Compound  Symmetry  Case  Theory  Remark  Result
Si(100)-(2×1), with one OH and one H on each dimer, and every OH on the same side of the row  -  I atom (bonded to Hf; one of 4 alike) of intact adsorbed HfI4, coverage 0.85 per nm²  HSE06 ΔSCF on r2SCAN+rVV10 geometries  its lab check passed, but had no case like this  I 3d5/2 XPS peak position on a binding-energy scale zeroed at the adsorbate-free surface's vacuum level and calibrated with one measured line 624.13 eV
reduced-density amorphous InGaZnO$_4$ (ρ = 5.24 g cm⁻³)  -  In atom (bonded to 6 O; to 5 O without the defect; 3.14 Å from the defect) at interstitial H (charge +1; as a hydroxyl; nearest metals In at 2.8 Å, Zn at 2.9 Å, In at 3.0 Å, Zn at 3.0 Å and In at 3.1 Å)  HSE06 on r2SCAN geometries  such values missed their lab check, which had only other elements; a learned potential made the glass; includes a lasting rearrangement of the glass  ¹¹⁵In NMR quadrupolar coupling parameter C_Q -221 MHz
non-crystalline SiO$_2$ with 4.1 surface OH groups per square nanometer  -  reaction O-[C3H9Si]* + RuCpEt(CO)2 → O-Ru(C5H5)(CO)2* + [C3H9Si]Et (RuCpEt(CO)2 = dicarbonyl(cyclopentadienyl)(ethyl)ruthenium) at a full inhibitor layer of (dimethylamino)trimethylsilane (bound by SiMe3(NMe2) + H* → SiC3H9* + C2H7N; 2.8 per nm²), 1.45 nm² cell, gas at 10 Pa  transition-state theory on HSE06-D3(BJ)//r2SCAN+rVV10  not checked against measurements; from a constrained structure, not a true saddle; one patch of a glass that a learned potential made; the final products' energy is unknown; the slab has a lower form; with estimated vibrations  log10(net TOF / s⁻¹) at 150 °C, without competing reactions -42.5; log10(net TOF / s⁻¹) at 250 °C, without competing reactions -34.6; log10(net TOF / s⁻¹) at 350 °C, without competing reactions -29.2
NiAl(111)  Pm$\bar{3}$m, no. 221  16.5 Å slab, relaxed in the 1×1 cell, cut between atomic planes 0.83 Å apart, with Ni outermost on one side and Al on the other, on the side cut with Al outermost, for the Al atom 1.50 Å below the outermost atom  r²SCAN  -  outward displacement from the ideal bulk position 0.10 angstrom; magnitude of the lateral shift from the unrelaxed bulk position 0.00 angstrom; Bader charge 1.79 e; shortest aluminum-nickel distance 2.428 angstrom
amorphous In-Ga-Zn-O (In:Ga:Zn = 3:1:2)  -  In atom (bonded to 6 O; 3.87 Å from the defect) at interstitial H (charge -1; as H on metal; nearest metals In at 1.8 Å, In at 2.1 Å, Zn at 2.6 Å, Ga at 3.1 Å and In at 3.2 Å)  LAK on r2SCAN geometries  such values missed their lab check, which had only other elements; a learned potential made the glass; usually not the lowest form at this charge  ¹¹⁵In NMR quadrupolar coupling parameter C_Q 63 MHz
hydrogen interstitial (H_i) in a-In-Ga-Zn-O with In:Ga:Zn = 5:1:6  -  charge 0, with H bonded to Ga at 1.78 Å, and 1.94 Å from the nearest O  r²SCAN  a learned potential made the glass  Bader atomic charge of H -0.12 e
Mo(110) with 3.6 I per nm² on its terrace  -  etch step *MoI3 + *I → MoI4(g) (the Mo is an adatom, and takes I from the terrace), 1.12 nm² cell  RPBE//r2SCAN+rVV10  not checked against measurements  ΔE to the adsorbed final state, prior to desorption -0.08 eV
amorphous ternary oxide containing indium and zinc in a mole ratio of 1 to 3  -  interstitial H (charge 0; as H on metal; nearest metals Zn at 1.9 Å, Zn at 2.2 Å, Zn at 2.7 Å, Zn at 2.7 Å and Zn at 2.9 Å)  LAK on r2SCAN geometries  not checked against measurements; a learned potential made the glass; this form is never the stable one in HSE06  standard deviation σ of the entire In, Ga and H hyperfine pattern in ESR 20.2 mT; square root of the second central moment of the full EPR spectrum due to In, Ga and H hyperfine interactions without the nucleus contributing most 6.4 mT; spin PR (fraction of the ~150-atom supercell) 0.031
VZn$_3$  Pm$\bar{3}$m, no. 221  -  rev-vdW-DF2  -  maximum phonon frequency without LO-TO splitting 277 cm^-1; zero-point energy 0.032 eV atom⁻¹; vibrational contribution to the molar entropy at 298 K, per mole of formula units 126.0 J/(mol K)
gaseous TaI2  -  name: tantalum diiodide  ωB97M-V//ωB97X-D3(BJ)  a ground state's spin is unsure  tantalum 5d content of the orbital vacated by vertical electron removal 97 %; √⟨r²⟩ of the orbital emptied upon vertical ionization 1.3 angstrom
the reaction Ru(chd)(CO)3* → Ru(cyclo[CH2CHCHCHCHCH])(CO)3* + H* on Ru(0001) precovered with 7.5 O per nm²  -  1.59 nm² cell, chd: 1,3-cyclohexadiene  RPBE//rev-vdW-DF2  -  barrier height from the adsorbed reactant to the transition state 1.66 eV; transition-state energy referenced to the vapour-phase reactant 1.61 eV; transition-state destabilization relative to the clean surface, both energies referenced to the gas (positive = less stable) 1.88 eV
free film of body-centred tetragonal (P42/mnm) AlN  -  bare, from bulk and surface energies alone  one-shot HSE06 on r2SCAN+rVV10 orbitals and geometries  the same calculation in r2SCAN+rVV10 missed its lab check  thickness below which it is more stable than the wurtzite (P63mc) phase (at that phase's density) 2.7 nm
a shorted capacitor of tetragonal (P4mm) PbTiO3 (001) between SrO-ended SrRuO3(001) electrodes  -  17 cation planes thick, ending in TiO2, cubic perovskite SrRuO3 strained to fit the film, abrupt single-domain model, with Hf in place of all the outermost cations at its top interface, polarized away from the top interface  PBEsol on r2SCAN+rVV10 geometries  not checked against measurements; sensitive to spin; carriers spilled into the film in r2SCAN+rVV10, so barriers and fields reflect a pinned band edge, not the interface  normal component of the electric field within the film (negative if directed against the polarisation) -3.4 MV/cm
gas-phase reaction Ti(NMe2)2(OH)2 → Ti(NMe2)2(OH) + OH  -  -  a collision-limit estimate on ωB97M-V//PBE0-D3(BJ)  not checked against measurements  log10 k$_∞$ (s⁻¹), upper bound, 200 °C -31.9; log10 k$_∞$ (s⁻¹), upper bound, 300 °C -23.2; log10 k$_∞$ (s⁻¹), upper bound, 400 °C -17.1
splitting of chemisorbed SiH$_2$Br$_2$ into adsorbed SiH$_2$Br and a bromine adatom on Si-terminated Mo$_3$Si(110)  -  -  RPBE//rev-vdW-DF2  it probably has a faster way to split  barrier height from the adsorbed reactant to the transition state 0.26 eV; transition-state energy referenced to the vapour-phase reactant -0.56 eV
the reaction RuH2(PF3)4(g) + 1/2 [AlCl3]2(g) + 1/2 H2(g) → RuAl(s) + 4 PF3(g) + 3 HCl(g)  -  -  rev-vdW-DF2  this method missed its lab check, putting depositions too far uphill  electronic reaction energy ΔE$_r$ 4.50 eV; reaction Gibbs energy at 200 °C with all gaseous species at partial pressures of 1 bar 0.62 eV; reaction Gibbs energy at 300 °C with all gaseous species at partial pressures of 1 bar -0.13 eV; reaction Gibbs energy at 400 °C with all gaseous species at partial pressures of 1 bar -0.86 eV
cation-anion co-doped m-ZrO$_2$ (P21/c), Sc on 12.5% of cation sites, F on 6.25% of anion sites  -  stress-free, one quasi-random Zr28Sc4O60F4 cell  LDA  not checked against measurements  relative energy (polar Pca2_1 phase = 0) -37.5 meV per formula unit
180° domain wall on (100) in ferroelectric orthorhombic Pca2_1 HfO$_2$ with Si substituted for Hf at the wall  -  with the tetragonal pattern kept and the polar layers in register, charge 0, defect at (0, 0, 0) of the non-polar parent's cell, one defect per 51 Å² of wall, wall moving with oxygen staying in its cation tetrahedron  HSE06 on r2SCAN+rVV10 geometries  not checked against measurements; depends on the cell's width  total barrier to moving the same area of domain wall with no defect present 0.337 eV
the gas-phase dissociative electron attachment e⁻ + 4-NCC6H4NH2 → C7H5N2⁻ (SMILES N#Cc1ccc([NH])cc1) + H  -  parent molecule: 4-aminobenzonitrile  r2SCAN-D4//ωB97X-D3(BJ)  not checked against measurements  reaction threshold energy from thermochemistry at 0 K 1.38 eV
the aqueous equilibrium [MoO2(OH)2(H2O)] + H2O2 ⇌ [MoO2(O2)(H2O)2] + H2O  -  ligand, in any protonation state: peroxide  PBE0-D3(BJ)/SMD//B3LYP-D4 with no outer waters  not checked against measurements, and ωB97M-V/SMD's mean absolute error on binding constants is 8.1 log units  decadic logarithm of K$_{eq}$ at 25 °C 0.7
gas-phase reaction NbF$_5$ + N$_2$H$_4$ → Nb(NH$_2$NH)F$_4$ + HF  -  -  PW6B95-D3(BJ)//ωB97X-D3(BJ)  the same calculation in ωB97M-V missed its lab check on transition metals' reaction enthalpies  enthalpy of reaction at 298 K 10.9 kJ mol⁻¹
GaN  -  F interstitial next to a Si substitutional on Ga, in its lowest form at each charge  r²SCAN  not checked against measurements  relaxation volume of the defect with charge 0 2.4 Å³; rate of change of formation energy with (001) in-plane biaxial tensile strain at charge 0 -44 meV/%; rate of change of the formation energy with uniaxial-stress tensile strain along [100], q = 0, lowest value over orientations -20 meV/%; rate of change of the formation energy with uniaxial-stress tensile strain along [100], q = 0, highest value over orientations -12 meV/%
Si$_3$N$_4$/Al$_{0.25}$Ga$_{0.75}$N structure with polar interfaces  -  N atom (bonded to 1 Si at 1.94 Å and 3 Ga at 1.97 to 2.13 Å; 1.9 Å from the defect's centre; 0.6 Å into the Al0.25Ga0.75N from the interface at the N face (000-1) of Al0.25Ga0.75N) at a Si dangling bond (backed by three N) (charge +1; 0.6 Å into the amorphous Si3N4 from the interface at the N face (000-1) of Al0.25Ga0.75N) in a stack  PBEsol ΔSCF on HSE06 geometries  atoms' shifts narrowly missed their lab check; one small model of the interface  E$_B$(N 1s) − ⟨E$_B$⟩(N 1s inside defect-free Al$_{0.25}$Ga$_{0.75}$N) 0.96 eV; nitrogen 1s chemical shift excluding final-state screening, referred to the average photoemission line inside the Al$_{0.25}$Ga$_{0.75}$N without the defect 1.23 eV; N 1s CLS, final-state term (zero at the mean line inside defect-free Al$_{0.25}$Ga$_{0.75}$N) -0.27 eV
a C dangling bond (backed by three Si) near the interface of SiO2 on the polar faces of 4H-SiC  -  1.0 Å into the 4H-SiC from interface 2, the C face, (000-1), of 4H-SiC against SiO2  HSE06  one site in one model; one charge is only metastable; this method failed its lab check  optical transition level for charge +1 → 0 above E$_V$ of 4H-SiC 0.24 eV; reorganisation energy released in charge state 0 after vertical charge transition from +1 0.43 eV; mass-weighted displacement ΔQ between charge states +1 and 0 1.0 amu^½ Å
(0001) surface of β-Si$_3$N$_4$ with OH and NH coverages of 6.0 and 6.0 nm⁻²  -  Cl atom (in Cl3Hf; bonded to Hf; one of 3 alike) of the adsorbed product of the step O-H* + HfCl4 → O-HfCl3* + HCl, coverage 0.67 per nm²  HSE06 ΔSCF on r2SCAN+rVV10 geometries  its lab check passed, but had no case like this; the surface is metastable, as it has a lower form; the product may have lower forms  Cl 2p3/2 XPS peak position on a binding-energy scale zeroed at the adsorbate-free surface's vacuum level and calibrated with one measured line 205.49 eV
gas-phase reaction TiCl4(PH3) → TiCl4 + PH3  -  -  ωB97M-V//PBE0-D3(BJ)  not checked against measurements  ΔH$_{diss}$(298 K) of the bond 13.5 kJ mol⁻¹; reaction free energy at 298 K and 1 bar -27 kJ mol⁻¹; reaction free energy at 500 K and 1 bar -55 kJ mol⁻¹; reaction free energy at 700 K and 1 bar -83 kJ mol⁻¹
gas-phase dissociative electron attachment e⁻ + chd → C6H7⁻ (SMILES [CH]1C=CC=CC1) + H  -  parent molecule: 1,3-cyclohexadiene  r2SCAN-D4//ωB97X-D3(BJ)  not checked against measurements  reaction threshold energy from thermochemistry at 0 K 2.52 eV
PtSi  Pnma, no. 62  freestanding 0.9-nm-thick (010)-oriented thin film, 5 atomic layers  PBEsol + non-self-consistent spin-orbit coupling on rescaled r2SCAN geometries  -  Fermi-level DOS per atom 0.326 states/(eV atom)
amorphous In-Ga-Zn-O (In:Ga:Zn = 1:3:2)  -  O atom (bonded to 2 In, 1 Ga and 1 Zn; 2.54 Å from the defect) at interstitial H (charge +1; as a hydroxyl; nearest metals Ga at 2.5 Å, Zn at 2.6 Å, Zn at 2.6 Å, Zn at 2.7 Å and Zn at 2.7 Å)  LAK on r2SCAN geometries  such values missed their lab check; a learned potential made the glass  C_Q (e²qQ/h) of ¹⁷O -3.08 MHz
cyclo[CCH$_2$CH$_2$CH(O)CHCH$_2$CH$_2$CH]_ad + O_ad → cyclo[CCH(O)CH$_2$CH$_2$CCHCH$_2$CH$_2$]_ad + OH_ad on the (111) surface of Rh  -  -  optB88-vdW//rev-vdW-DF2  the same calculation in rev-vdW-DF2 missed its lab check  E$_{TS}$ − E$_{IS}$, with the reactants adsorbed separately as the initial state 1.18 eV
vitreous Al$_2$O$_3$  -  reaction Al-O + HCl → Al-Cl + H-O of one molecule with one Al-O bond, at one 1.76 Å bond picked for a low product, with the attacked Al bonded to 4 O, and the leaving O to 3 Al at angles of 97° and 128° to the bond, in the product  r2SCAN+rVV10  a learned potential made the glass; other bonds change too; the molecule splits at another bond first; the attacked bond doesn't fully break  QTAIM charge of the attacked Al center 2.51 e; QTAIM charge of the leaving O atom -1.52 e; Bader effective charge of the Cl atom originating from the molecule -0.84 e; partial charge (Bader) on the transferred H 0.65 e
aqueous [Ru(NH$_2$OH)(H$_2$O)$_5$]³⁺ ion  -  octahedral, doublet, ligand bound by 1 amine N, protonated at O on N; ligand, in any protonation state: hydroxylamine  B3LYP-D4/C-PCM with no outer waters  -  d(O–H) of the most positively charged hydrogen 0.975 angstrom; E$_{ZPE}$ 455.4 kJ mol⁻¹; CN(Ru) 6